| crystal | system | method | shortest S-S distance [Å] | S-S-S angle [degrees] |
|---|---|---|---|---|
| gaseous S3⁺ | doublet, rearranged, cation of: trisulfur | ωB97X-D3(BJ) | 1.942 | 62 |